DFT results

## Ga6Sn (P4/nbm)
DFT-r2SCAN results
Ga 4s orbital occupancy per atom: 1.1
normalized first moment of the occupied Ga 4s projected density of states about EF: -5.79 eV
Ga 4p orbital occupancy per atom: 1.9
normalized first moment of the occupied Ga 4p projected density of states about EF: -4.07 eV
Sn 5s orbital occupancy per atom: 1.6
normalized first moment of the occupied Sn 5s projected density of states about EF: -6.06 eV

## quadruple perovskite SmCu3Mn4O12
r2SCAN+U results
Sm 5d orbital occupancy per atom: 1.2
normalized first moment of the occupied Sm 5d projected density of states about EF: -4.33 eV
Cu 3d orbital occupancy per atom: 9.2
normalized first moment of the occupied Cu 3d projected density of states about EF: -4.23 eV
Mn 3d orbital occupancy per atom: 4.8
normalized first moment of the occupied Mn 3d projected density of states about EF: -4.98 eV